optB88-vdW//rev-vdW-DF2 gives the surface reaction CH₃CH* → CH₃* + CH* on tetragonal MoSi₂(110) (Mo/Si termination) (remark: not checked against measurements) an energy of reaction with all species adsorbed separately of -0.49 eV.

RPBE//rev-vdW-DF2 gives the dissociation of adsorbed Ni(CH₂CHCH₂) into adsorbed Ni and adsorbed CH₂CHCH₂ on the Al-terminated NiAl(100) surface (remark: this method puts whole depositions too far uphill) an energy of reaction with all species adsorbed separately of -0.12 eV.

HSE06-D3(BJ)//r2SCAN+rVV10 predicts that the etch step *NH2 + *NH → *N + NH3(g) (NH3 forming from NH2 and a neighbouring NH; once the site has reacted with 3 HBr) on unpassivated GaN(101̄0) surface (0.99 nm² surface cell) (remark: not checked against measurements; other bonds change too; the initial surface may have a lower form) has a reaction energy (to the separated products, at the best site found) of 3.38 eV.

rev-vdW-DF2//r2SCAN+rVV10 gives the reaction O-AlMeCl* + N2H4 → O-AlCl(NHNH2)* + CH4 (co-reactant's ligand exchange; following O-H* + AlMe2Cl → O-AlMeCl* + CH4; the grafted Al is bonded to one O and one OH of the surface) on SiO₂(101) (α-cristobalite, 4.9 single silanols/nm²) (1.63 nm² supercell) (remark: not checked against measurements) a final-state energy with the by-product desorbed, referenced to the isolated reactants of -0.74 eV, an E(separated products) − E(separated reactants) at the best site found of -1.22 eV, a reaction energy ΔE from non-interacting reactants to adsorbed products, desorption not included of -0.91 eV and a gaseous product desorption energy of 0.17 eV.

r2SCAN+rVV10 gives the reaction TiCl4 → TiCl3* + Cl* (dissociative adsorption) on uncovered AlN(101̄0) surface (0.93 nm² surface cell) (remark: not checked against measurements; other bonds change too) an E(product) − E(separated reactants) of -4.11 eV.

r2SCAN+rVV10 gives the reaction Si-H + CH3OH → Si-OCH3 + H2 of one molecule with one Si-H bond in a-Si:H supercell of composition H₁₂Si₁₀₈ (hydrogen atomic fraction 10%) (one 1.5 Å Si–H bond picked for a low transition state, attacked Si bonded to H at 1.50 Å and Si at 2.35, 2.45 and 2.49 Å, leaving H bonded to 1 Si) (remark: this method missed its lab check on reaction energies; a learned potential made the glass; some cells of the glass have a lower form; counted from a lower form of the glass) a reaction energy (relative to the gas-phase molecule and pristine glass, by-product in the gas phase, negative if exothermic) of -0.79 eV.

r2SCAN+rVV10 gives the etch step (*As)2(*AsBr)InBr → the surface without it + InBr(g) (InBr leaving; once the site has reacted with 1 Br2) on bare (110) facet of In₀.₅Ga₀.₅As (1.46 nm² surface cell) (remark: not checked against measurements; the alloy is an ordered stand-in) a ΔEr for forming the separated products of 2.74 eV and an E_des of the gaseous product of 1.27 eV.

rev-vdW-DF2 predicts that the dissociation of adsorbed CH₃OH into adsorbed CH₃O and H on O-precovered Ir(111) (9.7 O atoms per nm²) (surface cell area 1.03 nm²) (remark: not checked against measurements; the layer rearranges into a higher form than its reference, and a lower one may exist; the search may have missed a lower arrangement of the layer) has an energy of reaction with all species adsorbed separately of 1.01 eV.

ωB97M-V//r2SCAN+rVV10 gives the etch step (*N)2(*NH)Si(NH2) + HF(g) + MeOH(g) → (*N)2(*NH)SiF + CH3OH(g) + NH3(g) (HF replacing NH2, with MeOH as the proton's relay) on β-Si3N4(0001) with 6.0 NH2 and 6.0 NH per nm² (1.50 nm² cell) (remark: not checked against measurements) an energy change of reaction, separated reactants to products after desorption of -0.99 eV, a final-state energy before desorption, relative to the separated reactants of -1.78 eV and an E_des of both gaseous products of 0.79 eV.

HSE06-D3(BJ)//r2SCAN+rVV10 gives the reaction SiH2Cl* → SiHCl* + H* (decomposition of an adsorbed fragment; the group's H moves to a surface Si atom that is three or more bonds from its site, and its Si atom bonds to a surface Si atom that is two bonds from its site) at the two atoms of one dimer (Si-SiH2Cl and Si-Cl) on otherwise clean Si (001)-2×1 surface with −1.5% in-plane lattice strain (2.29 nm² surface cell) (remark: not checked against measurements; a bare dimer is flat rather than buckled in some state; the reference surface relaxed to a lower form) an energy of the products relative to the reactants of -0.41 eV and a ΔE to the best-site product found of -0.86 eV.

rev-vdW-DF2 gives the reaction Si(CH3)(N(C(CH3)(NCH3))(CH3))* → SiN(C(CH3)(NCH3))(CH3)* + CH3* on Ni(111) (remark: not checked against measurements) an energy of reaction with all species adsorbed separately of 0.39 eV.

r2SCAN+rVV10 predicts that the reaction Ge-Se + HF → Ge-F + H-Se of one molecule with one Ge-Se bond in GeSe glass (attack on the Ge of an GeSe2 unit at one 2.55 Å bond chosen for a low saddle point, leaving Se shared by 2 Ge with a bridging angle of 107°) (remark: this method missed its lab check on reaction energies; a learned potential made the glass; the attacked bond doesn't fully break) has a reaction energy relative to the gas-phase molecule and the pristine glass (negative = exothermic) of -0.19 eV.

optB88-vdW//rev-vdW-DF2 predicts that N₂O* dissociation to NO* + N* on CO/Rh(111) with 9.9 CO species/nm² (surface cell area 1.01 nm²) (remark: not checked against measurements) has an energy of reaction with all species adsorbed separately of -0.69 eV.

r2SCAN+rVV10//rev-vdW-DF2 gives the elementary step CH₃CHO* → CH₃CO* + H* at the Al/Ru-terminated (110) surface of RuAl (remark: not checked against measurements; the slab's lower magnetic state isn't used) an energy of reaction with all species adsorbed separately of -0.70 eV.

RPBE//r2SCAN+rVV10 predicts that the etch step (*P)2(*PH)GaF → the surface without it + GaF(g) (GaF leaving; once the site has reacted with 1 HF) on bare (110) facet of GaP (1.25 nm² surface cell) (remark: not checked against measurements; it's only for a move to another site) has a reaction energy with the products still adsorbed of 1.43 eV.

RPBE//rev-vdW-DF2 gives the reaction Ti(CH3)Cl3* + SiI3* → Ti(CH3)Cl2* + SiClI3* on Si/Ti-terminated Ti5Si3(0001) (remark: this method puts whole depositions too far uphill; the program warned about an electronic state; an adsorbed state has a lower form, perhaps behind a barrier; a pose with a barely broken bond is lower) an energy of reaction with all species adsorbed separately of 1.38 eV.

optB88-vdW//rev-vdW-DF2 predicts that the reaction CH3* → CH2* + H* on Al-terminated Ni2Al3(10-11) (remark: not checked against measurements) has an energy of reaction with all species adsorbed separately of -0.07 eV.

PBE0-D3(BJ) on r2SCAN+rVV10 geometries predicts that the reaction Si-H + H2S → Si-SH + H2 of one molecule with one Si-H bond in hydrogenated amorphous silicon-carbon alloy (a-SiC:H) with 42 at.% H (model composition Si₄₀C₄₄H₆₀) (one representative 1.49 Å bond, attacked Si coordinated by 2 H and 2 C, leaving H by 1 Si) (remark: the same calculation in r2SCAN+rVV10 missed its lab check on reaction energies; the glass is a bond-switching model) has a reaction energy (relative to the gas-phase molecule and pristine glass, by-product in the gas phase, negative if exothermic) of 0.08 eV.

rev-vdW-DF2 predicts that the reaction Ti(N(CH3)2)Cl* → TiCl* + N(CH3)2* on Si/Ti-terminated C54-TiSi2(131) (axes a < b < c) (remark: this method puts whole depositions too far uphill) has an energy of reaction with all species adsorbed separately of 1.06 eV.

r2SCAN+rVV10//rev-vdW-DF2 predicts that the reaction HCOOH* → HCO* + OH* on Mo(110) precovered with 1.1 PhMe per nm² (surface cell area 1.75 nm²) (remark: not checked against measurements) has an energy of reaction with all species adsorbed separately of -1.59 eV.

RPBE//r2SCAN+rVV10 gives the ligand transfer F* + AlCl2(CH3) → Cl* + AlFCl(CH3), which hands Cl to a top Mg atom (originally bonded to 5 F) on MgF₂(110) slab (1.58 nm² surface cell) (remark: not checked against measurements; the ligand ends on another atom) a ΔE_reaction, most strongly bound state found to noninteracting products of 1.24 eV.

rev-vdW-DF2 on r2SCAN+rVV10 geometries gives the reaction In-O + NH3 → In-NH2 + H-O of one molecule with one In-O bond in amorphous In2O3 (at one 2.16 Å bond picked as typical, with the attacked In bonded to 6 O, and the leaving O to 4 In at angles of 100°, 110° and 127° to the bond) (remark: the same calculation in r2SCAN+rVV10 missed its lab check on reaction energies; a learned potential made the glass; other bonds change too; the search is unsure in glasses with a metal) a reaction energy relative to the gas-phase molecule and the pristine glass (negative = exothermic) of 2.34 eV.

rev-vdW-DF2 predicts that the elementary step NH₂* → NH* + H* on RuSi(110) (CsCl structure, Ru/Si termination) precovered with 14.4 Si nm⁻² (surface cell area 0.97 nm²) (remark: not checked against measurements; the surface itself rearranges) has an energy of reaction with all species adsorbed separately of -0.30 eV.

r2SCAN on r2SCAN+rVV10 geometries gives the reaction Si-O + HBr → Si-Br + H-O of one molecule with one Si-O bond in organosilicate glass (SiCOH) with one methyl group to three Si (modelled as Si30C10O55H30) (at one 1.62 Å bond picked as typical, with the attacked Si bonded to 4 O, and the leaving O to 2 Si at an angle of 137° to the bond) (remark: the same calculation in r2SCAN+rVV10 missed its lab check on reaction energies; the glass is a bond-switching model; the attacked bond doesn't fully break) a reaction energy relative to the gas-phase molecule and the pristine glass (negative = exothermic) of 1.50 eV.